With r2SCAN, we obtain for Fe4GaB4 in P-4m2, No. 115 a density ρ of 7.11 g cm⁻³, an energy relative to the most stable decomposition products of 48 meV per atom, an E_coh of 5.33 eV atom⁻¹ and a total density of states (TDOS) at EF of 0.35 per eV per atom.

With r2SCAN+U, we obtain for CuAs2O4 in P42/mbc a density ρ of 4.44 g cm⁻³ and an energy relative to the most stable decomposition products of -8 meV per atom. In experiments on it, the density is 4.49 g/cm³ (trippkeite, single crystal).

Calculations on Ni8Al2Si in I4/mmm, No. 139 with r2SCAN yield a density ρ of 7.38 g cm⁻³, an energy relative to the most stable decomposition products of 52 meV per atom, an E_coh of 4.86 eV atom⁻¹ and a total density of states (TDOS) at EF of 0.32 per eV per atom.

With r2SCAN, we obtain for LaTiF7 in P2_1, No. 4 a density ρ of 3.75 g cm⁻³, an energy relative to the most stable decomposition products of 5 meV per atom and an E_coh of 5.68 eV atom⁻¹.

Calculations on CuZnSi3N5 in P21 with r2SCAN yield a density ρ of 4.71 g cm⁻³, an energy relative to the most stable decomposition products of 110 meV per atom and an E_coh of 5.21 eV atom⁻¹.

Calculations on AlIrI2Br4 in P-1, No. 2 with r2SCAN+rVV10 yield a density ρ of 4.99 g cm⁻³, an energy relative to the most stable decomposition products of 27 meV per atom and an E_coh of 3.25 eV atom⁻¹.

With r2SCAN+D4, we obtain for Mo7S13 in Pmn2_1, No. 31 a density ρ of 4.93 g cm⁻³ and an energy relative to the most stable decomposition products of 30 meV per atom.

Calculations on Mg8Ni15PdO24 in Cmm2 with r2SCAN+U yield a density ρ of 5.83 g cm⁻³ and an energy relative to the most stable decomposition products of 32 meV per atom.

Calculations on NaCaSb in P-62m, No. 189 with r2SCAN+rVV10 yield a density ρ of 3.59 g cm⁻³, an energy relative to the most stable decomposition products of -32 meV per atom and an E_coh of 3.01 eV atom⁻¹.

With r2SCAN, we obtain for Hf6Ge4Si4SbTe in Pmm2, No. 25 a density ρ of 9.70 g cm⁻³, an energy relative to the most stable decomposition products of 39 meV per atom, an E_coh of 5.45 eV atom⁻¹ and a total density of states (TDOS) at EF of 0.26 per eV per atom.

Calculations on YScMg6 in P-43m, No. 215 with r2SCAN yield a density ρ of 2.38 g cm⁻³, an energy relative to the most stable decomposition products of 78 meV per atom, an E_coh of 2.29 eV atom⁻¹ and a total density of states (TDOS) at EF of 0.66 per eV per atom.

With r2SCAN, we obtain for PaPdGa4Sn in P4/mmm, No. 123 a density ρ of 8.95 g cm⁻³, an energy relative to the most stable decomposition products of 14 meV per atom, an E_coh of 4.01 eV atom⁻¹ and a total density of states (TDOS) at EF of 0.52 per eV per atom.

Calculations on AlWO4 in I41md with r2SCAN yield a density ρ of 7.58 g cm⁻³, an energy relative to the most stable decomposition products of 87 meV per atom and an E_coh of 6.43 eV atom⁻¹. Measurements on AlWO4 (C2/m) find a density of 7.69 g/cm³ (single crystal).

Calculations on CsZr12Si12Te7Se5I in Amm2, No. 38 with r2SCAN+rVV10 yield a density ρ of 5.84 g cm⁻³, an energy relative to the most stable decomposition products of 10 meV per atom, an E_coh of 5.36 eV atom⁻¹ and a total density of states (TDOS) at EF of 0.15 per eV per atom.

Calculations on CeFeO3 in Pnma with r2SCAN+U yield a density ρ of 6.77 g cm⁻³ and an energy relative to the most stable decomposition products of 51 meV per atom. As measured, CeFeO3 (Pnma) has a density of 6.827 g/cm³ (perovskite, from unit-cell volume).

With PBEsol, we obtain for Y2Si2O7 (YDS) in C2, No. 5 a density ρ of 4.25 g cm⁻³ and an energy relative to the most stable decomposition products of 73 meV per atom. When Y2Si2O7 (phase not stated) is measured, the density is 4.06 g/cm³.

With LAK, we obtain for MgBeSi2P4 in I-4 a density ρ of 2.34 g cm⁻³ and an energy relative to the most stable decomposition products of 52 meV per atom.

With r2SCAN, we obtain for Al3TaN4 in P3m1, No. 156 a density ρ of 6.26 g cm⁻³, an energy relative to the most stable decomposition products of 143 meV per atom, an E_coh of 6.16 eV atom⁻¹ and a total density of states (TDOS) at EF of 0.03 per eV per atom.

With r2SCAN, we obtain for YCo3 in R-3m a density ρ of 7.51 g cm⁻³, an energy relative to the most stable decomposition products of 42 meV per atom, an E_coh of 4.66 eV atom⁻¹ and a total density of states (TDOS) at EF of 0.88 per eV per atom.

With r2SCAN+rVV10, we obtain for Cs2PtO2 in I4/mmm, No. 139 a density ρ of 6.10 g cm⁻³, an energy relative to the most stable decomposition products of -18 meV per atom and an E_coh of 3.87 eV atom⁻¹.

With r2SCAN+rVV10, we obtain for Sc2Te3 (scandium sesquitelluride) in P2/m, No. 10 a density ρ of 5.25 g cm⁻³, an energy relative to the most stable decomposition products of 28 meV per atom and an E_coh of 4.60 eV atom⁻¹. Experimentally, Sc2Te3 (phase not stated) has a density of 5.29 g/cm³ and a cohesive energy of 4.38 eV per atom (heats of formation).

With r2SCAN, we obtain for ScTa2C3 in Immm, No. 71 a density ρ of 10.77 g cm⁻³, an energy relative to the most stable decomposition products of -6 meV per atom, an E_coh of 7.96 eV atom⁻¹ and a total density of states (TDOS) at EF of 0.23 per eV per atom.

Calculations on RaHgTe2 in I4/mcm, No. 140 with r2SCAN+rVV10 yield a density ρ of 8.16 g cm⁻³, an energy relative to the most stable decomposition products of 24 meV per atom and an E_coh of 2.93 eV atom⁻¹.

With r2SCAN, we obtain for Hf8Cd2Al2N5 in R3m a density ρ of 11.40 g cm⁻³, an energy relative to the most stable decomposition products of 26 meV per atom, an E_coh of 6.20 eV atom⁻¹ and a total density of states (TDOS) at EF of 0.24 per eV per atom.